Calculated properties

Task: estimate the DFT-PBEsol result for substitutional copper on the nickel site in half-Heusler SnNiU (site fraction 1/8).
Answer: substitution energy 0.8 eV

Q: What does r2SCAN+SOC give for Sr2Rh4AgSn3 in P-4m2?
A: The density of states within about 0.4 eV of the Fermi level is 0.433 states/eV per atom.

Task: estimate the PET-OMat-S (machine-learned potential) result for ScYSi3Ge3 in #12.
Answer: transverse speed of sound in a polycrystal 3.149 km/s and elastic Debye temperature 390.4 K

Task: estimate the r2SCAN+SOC result for the (11-20) surface of Zr2GaN in R3m (9.7 Å film).
Answer: density of states within about 0.2 eV of the Fermi level 0.579 states/eV per atom

Task: estimate the DFT-PBEsol result for a (100)-oriented surface of ordered Sr0.5Ca0.5TiO3 in #121 (8.1 Å thick film).
Answer: surface energy 1.1 J/m2

Q: What does DFT (LDA) give for HfTi2N2 in Immm (remark: doubtful: it includes the strain energy of another functional's geometry)?
A: The energy of formation is -2.1 eV/atom.

Q: What does PBEsol+D3(BJ) give for a (110)-cut slab of ZnNaK2F6 (around 9 Å in thickness)?
A: The work function is 7.5 eV.

Q: What does DFT (LDA) give for a (110)-oriented surface of GaFeMn2 in #225 (6.1 Å thick film)?
A: The density of states within about 0.2 eV of the Fermi level is 0.893 states/eV per atom, the spin polarisation near the Fermi level is 7.14 % and the largest spin moment on one atom is 3.524 μB.

Q: What does DFT-HSE06 give for the (010) surface of Ag5Al in Cmmm (12.1 Å film) (remark: doubtful)?
A: The density of states within about 0.2 eV of the Fermi level is 0.247 states/eV per atom.

Task: estimate the DFT-r2SCAN result for a (100)-oriented surface of Al2CuPtRu2 in #65 (8.3 Å thick film).
Answer: work function 4.9 eV

Q: What does r2SCAN+D3(BJ)-ATM give for a neutral Sb vacancy in a sheet of MgSb2F8 (33-atom cell)?
A: The ionization energy is 7.7 eV.

Q: What does SevenNet-l3i5 (machine-learned potential) give for VAg2BaSeS3 in #1 (remark: doubtful: the cells may differ in a second way, such as a distortion that only some of them made, so their differences needn't come from the stated change)?
A: The energy of mixing from BaAg2VS4 and BaAg2VSe4 in the I222 structure is -5.443 meV/atom.

Q: What does rMS-RPBEl give for Hg substituting for Ga in Ti4GaSiC2 in P-6m2 (1 in 4) (remark: doubtful: it includes the strain energy of another functional's geometry)?
A: The substitution energy is 0.7 eV.

Q: What does DFT-PBEsol give for CrAuSe4 in P2/m?
A: The density of states within about 0.4 eV of the Fermi level is 0.249 states/eV per atom and the largest spin moment on one atom is 2.683 μB.

Task: estimate the DFT-r2SCAN result for a (10-10)-oriented surface of Sn3IrLa3Ge2 in #189 (6.6 Å thick film).
Answer: density of states within about 0.2 eV of the Fermi level 0.541 states/eV per atom

Task: estimate the r2SCAN+rVV10 result for substitutional fluorine on the oxygen site in WFr2OCl5 in #107 (site fraction 1/4).
Answer: density of states within about 0.4 eV of the Fermi level 0.436 states/eV per atom

Q: What does DFT-r2SCAN give for SnZnNb4C2 in #187?
A: The lattice constant a is 3.195 Å and the lattice constant c is 13.75 Å.

Task: estimate the DFT-r2SCAN result for a (100)-oriented surface of PbClI in #129 (9.5 Å thick film).
Answer: mean distance to the nearest neighbour 2.885 Å, distance between the film's outermost nuclei 8.339 Å and shortest distance between two atoms 2.709 Å

Q: What does DFT-PBEsol give for a neutral barium-site vacancy (site 1 of 2) in Fe2YBa3O9 in #164 (supercell size: 30 atoms)?
A: The density of states within about 0.4 eV of the Fermi level is 0.259 states/eV per atom, the spin polarisation near the Fermi level is -66.38 %, the net spin moment of the cell is 12 μB and the largest spin moment on one atom is 2.102 μB.

Q: What does PET-OMat-S (machine-learned potential) give for Ni4SrP2 in #136 (remark: without LO-TO splitting)?
A: The top optical phonon is 346 cm-1.

Task: estimate the MGGAC result for substitutional lithium on the tungsten site in α-WO3 in #129 (site fraction 1/8).
Answer: computed widest gap near the Fermi level 0.827 eV and computed gap between filled and empty levels 0.000 eV
In experiments on undoped WO3 (P21/c), the band gap is 2.75 eV (crystalline).

Q: What does r2SCAN+SOC give for Tl substituting for In (3-fold site) in In2S in R-3m (1 in 16)?
A: The density of states within about 0.4 eV of the Fermi level is 0.314 states/eV per atom.

Q: What does PET-OMat-S (machine-learned potential) give for the (10-10) surface of HfPdNiAl in P63mc (10.8 Å film)?
A: The surface energy is 2.1 J/m2.

Q: What does DFT-HSE06 give for substitutional scandium on the niobium site in Ir2Nb2Ca in #139 (site fraction 1/10)?
A: The substitution energy is -0.9 eV.